First-principles data

compound	case	theory	remark	isotropic ¹³C hyperfine coupling constant [MHz]	dipolar ¹³C hyperfine coupling constant T (A∥ = a_iso + 2T) [MHz]	spin density integrated over the atom's Voronoi cell [electrons]
4H-SiC	S_C-V_Si associate, 4H polytype, charge +1, spin 3/2, on the hexagonal site of Si and the quasi-cubic site of C, about Cs symmetry, nucleus: C with 4 Si at 1.88 to 1.89 Å, 2.91 Å from the atom with the most spin, mean of 2 alike	PBEsol on HSE06 geometries	a state with opposed spins is lower; the ground state is unsure	5.51	2.01	0.056
diamond (C)	Ir_C, charge 0, spin 1/2, about C3v symmetry, nucleus: C with 4 C at 1.50 to 1.56 Å and 1 Ir at 2.50 Å, 2.5 Å from the atom with the most spin, mean of 3 alike	DD-PBE0 on HSE06 geometries	-	-14.1	0.68	0.004